DFT results

Compound	Space group	Method	Result
hexagonal Tc2InBa3O9	P63/mmc, hexagonal	r²SCAN	main component Vzz of the EFG tensor at In 0.85 ×10²¹ V/m²; EFG asymmetry parameter η at the In site 0.00; In quadrupolar coupling constant CQ (absolute value) 15.9 MHz; position of the highest-frequency peak in the indium NQR spectrum 2.65 MHz; main component Vzz of the EFG tensor at Tc -2.32 ×10²¹ V/m²; EFG asymmetry parameter η at the Tc site 0.00
CsUO3Br	P21/m	r2SCAN+rVV10	main component Vzz of the EFG tensor at Br -12.0 ×10²¹ V/m²; EFG asymmetry parameter η at the Br site 0.19; Br quadrupolar coupling constant CQ (absolute value) 89.9 MHz; position of the highest-frequency peak in the bromine NQR spectrum 45.3 MHz
rhombohedral RbBS2	R-3c, rhombohedral	r2SCAN+rVV10	main component Vzz of the EFG tensor at Rb -0.66 ×10²¹ V/m²; EFG asymmetry parameter η at the Rb site 0.67; Rb quadrupolar coupling constant CQ (absolute value) 2.14 MHz; position of the highest-frequency peak in the rubidium NQR spectrum 1.15 MHz; main component Vzz of the EFG tensor at B 2.35 ×10²¹ V/m²; EFG asymmetry parameter η at the B site 0.40
tetragonal NbAmCu2Ba2O8	P4/mmm, tetragonal	r2SCAN+U	main component Vzz of the EFG tensor at Ba 3.94 ×10²¹ V/m²; EFG asymmetry parameter η at the Ba site 0.01; Ba quadrupolar coupling constant CQ (absolute value) 22.5 MHz; position of the highest-frequency peak in the barium NQR spectrum 11.2 MHz; main component Vzz of the EFG tensor at Cu -10.6 ×10²¹ V/m²; EFG asymmetry parameter η at the Cu site 0.02
orthorhombic Ga2RhSr	Pnma, orthorhombic	r²SCAN	main component Vzz of the EFG tensor at Ga 9.51 ×10²¹ V/m²; EFG asymmetry parameter η at the Ga site 0.51; Ga quadrupolar coupling constant CQ (absolute value) 39.3 MHz; position of the highest-frequency peak in the gallium NQR spectrum 20.5 MHz
triclinic C28H24N2O4S2	P-1, triclinic	r2SCAN+rVV10	main component Vzz of the EFG tensor at N -9.60 ×10²¹ V/m²; EFG asymmetry parameter η at the N site 0.30; N quadrupolar coupling constant CQ (absolute value) 4.74 MHz; position of the highest-frequency peak in the nitrogen NQR spectrum 3.91 MHz; main component Vzz of the EFG tensor at S 4.67 ×10²¹ V/m²; EFG asymmetry parameter η at the S site 0.20
Cu3SnSeS3	Cm	r²SCAN	main component Vzz of the EFG tensor at Sn -1.00 ×10²¹ V/m²; EFG asymmetry parameter η at the Sn site 0.41; main component Vzz of the EFG tensor at Se 25.4 ×10²¹ V/m²; EFG asymmetry parameter η at the Se site 0.01
orthorhombic ordered Ba0.5Sr0.5Ag	Amm2, orthorhombic	r²SCAN	main component Vzz of the EFG tensor at Ba -1.40 ×10²¹ V/m²; EFG asymmetry parameter η at the Ba site 0.97; Ba quadrupolar coupling constant CQ (absolute value) 7.96 MHz; position of the highest-frequency peak in the barium NQR spectrum 4.56 MHz; main component Vzz of the EFG tensor at Sr 2.08 ×10²¹ V/m²; EFG asymmetry parameter η at the Sr site 0.01
hexagonal PbRbSb	P63mc, hexagonal	r2SCAN+rVV10	main component Vzz of the EFG tensor at Sb -13.7 ×10²¹ V/m²; EFG asymmetry parameter η at the Sb site 0.00; Sb quadrupolar coupling constant CQ (absolute value) 181 MHz; position of the highest-frequency peak in the antimony NQR spectrum 54.2 MHz
delafossite RhCuO2	-	r²SCAN	main component Vzz of the EFG tensor at Cu -7.88 ×10²¹ V/m²; EFG asymmetry parameter η at the Cu site 0.00; Cu quadrupolar coupling constant CQ (absolute value) 41.9 MHz; position of the highest-frequency peak in the copper NQR spectrum 21.0 MHz; main component Vzz of the EFG tensor at Rh 0.65 ×10²¹ V/m²; EFG asymmetry parameter η at the Rh site 0.00
YMnRuC2	I-4m2	r²SCAN	main component Vzz of the EFG tensor at Ru 5.20 ×10²¹ V/m²; EFG asymmetry parameter η at the Ru site 0.00; Ru quadrupolar coupling constant CQ (absolute value) 57.8 MHz; position of the highest-frequency peak in the ruthenium NQR spectrum 17.3 MHz; main component Vzz of the EFG tensor at C 0.62 ×10²¹ V/m²; EFG asymmetry parameter η at the C site 0.67
tetragonal Sn13Co4Ca7	P4/m, tetragonal	r²SCAN	main component Vzz of the EFG tensor at Co 1.86 ×10²¹ V/m²; EFG asymmetry parameter η at the Co site 0.01; Co quadrupolar coupling constant CQ (absolute value) 18.9 MHz; position of the highest-frequency peak in the cobalt NQR spectrum 4.05 MHz
hexagonal AlCuRhMg3Y3	P-6, hexagonal	r²SCAN	main component Vzz of the EFG tensor at Rh 12.3 ×10²¹ V/m²; EFG asymmetry parameter η at the Rh site 0.00; main component Vzz of the EFG tensor at Cu 2.11 ×10²¹ V/m²; EFG asymmetry parameter η at the Cu site 0.00; Cu quadrupolar coupling constant CQ (absolute value) 11.2 MHz; position of the highest-frequency peak in the copper NQR spectrum 5.60 MHz
tetragonal TcFrO4	I41/amd, tetragonal	r²SCAN	main component Vzz of the EFG tensor at Fr -15.1 ×10²¹ V/m²; EFG asymmetry parameter η at the Fr site 0.00; main component Vzz of the EFG tensor at Tc 0.83 ×10²¹ V/m²; EFG asymmetry parameter η at the Tc site 0.00; Tc quadrupolar coupling constant CQ (absolute value) 2.59 MHz; position of the highest-frequency peak in the technetium NQR spectrum 0.432 MHz
hexagonal BiHfMg14	P-6m2, hexagonal	r²SCAN	main component Vzz of the EFG tensor at Hf -2.18 ×10²¹ V/m²; EFG asymmetry parameter η at the Hf site 0.00; Hf quadrupolar coupling constant CQ (absolute value) 177 MHz; position of the highest-frequency peak in the hafnium NQR spectrum 38.0 MHz; main component Vzz of the EFG tensor at Bi -8.45 ×10²¹ V/m²; EFG asymmetry parameter η at the Bi site 0.00
Ruddlesden–Popper V2Sr3O7	I4/mmm, tetragonal	r2SCAN+U	main component Vzz of the EFG tensor at V 6.31 ×10²¹ V/m²; EFG asymmetry parameter η at the V site 0.00; V quadrupolar coupling constant CQ (absolute value) 7.94 MHz; position of the highest-frequency peak in the vanadium NQR spectrum 1.70 MHz
YSc2Ga6	P6/mmm	r²SCAN	main component Vzz of the EFG tensor at Ga 3.64 ×10²¹ V/m²; EFG asymmetry parameter η at the Ga site 0.70; Ga quadrupolar coupling constant CQ (absolute value) 15.1 MHz; position of the highest-frequency peak in the gallium NQR spectrum 8.12 MHz
trigonal ZrTlCsF6	P312, trigonal	r²SCAN	main component Vzz of the EFG tensor at Zr 3.06 ×10²¹ V/m²; EFG asymmetry parameter η at the Zr site 0.00; Zr quadrupolar coupling constant CQ (absolute value) 13.0 MHz; position of the highest-frequency peak in the zirconium NQR spectrum 3.91 MHz; main component Vzz of the EFG tensor at F 2.01 ×10²¹ V/m²; EFG asymmetry parameter η at the F site 0.62
triclinic C16H13F6N5O	P1, triclinic	r2SCAN+rVV10	main component Vzz of the EFG tensor at O -14.7 ×10²¹ V/m²; EFG asymmetry parameter η at the O site 0.30; O quadrupolar coupling constant CQ (absolute value) 9.10 MHz; position of the highest-frequency peak in the oxygen NQR spectrum 2.68 MHz
monoclinic PuAgF5	C2/c, monoclinic	r2SCAN+U	main component Vzz of the EFG tensor at Ag 9.73 ×10²¹ V/m²; EFG asymmetry parameter η at the Ag site 0.65
orthorhombic Au2CuMn	Pmmn, orthorhombic	r²SCAN	main component Vzz of the EFG tensor at Mn 0.74 ×10²¹ V/m²; EFG asymmetry parameter η at the Mn site 0.21; Mn quadrupolar coupling constant CQ (absolute value) 5.93 MHz; position of the highest-frequency peak in the manganese NQR spectrum 1.76 MHz; main component Vzz of the EFG tensor at Cu 1.22 ×10²¹ V/m²; EFG asymmetry parameter η at the Cu site 0.31
monoclinic Sc2BiK3Se6	C2/m, monoclinic	r2SCAN+rVV10	main component Vzz of the EFG tensor at Bi -7.66 ×10²¹ V/m²; EFG asymmetry parameter η at the Bi site 0.05; Bi quadrupolar coupling constant CQ (absolute value) 78.1 MHz; position of the highest-frequency peak in the bismuth NQR spectrum 13.0 MHz; main component Vzz of the EFG tensor at Sc 0.34 ×10²¹ V/m²; EFG asymmetry parameter η at the Sc site 0.13
LaPd4CuSn2	R-3m	r²SCAN	main component Vzz of the EFG tensor at La -4.73 ×10²¹ V/m²; EFG asymmetry parameter η at the La site 0.00; La quadrupolar coupling constant CQ (absolute value) 23.6 MHz; position of the highest-frequency peak in the lanthanum NQR spectrum 5.05 MHz; main component Vzz of the EFG tensor at Cu 0.07 ×10²¹ V/m²; EFG asymmetry parameter η at the Cu site 0.00
rhombohedral CoNa6Cl8	R-3m, rhombohedral	r2SCAN+U	main component Vzz of the EFG tensor at Co 8.06 ×10²¹ V/m²; EFG asymmetry parameter η at the Co site 0.00; Co quadrupolar coupling constant CQ (absolute value) 81.9 MHz; position of the highest-frequency peak in the cobalt NQR spectrum 17.5 MHz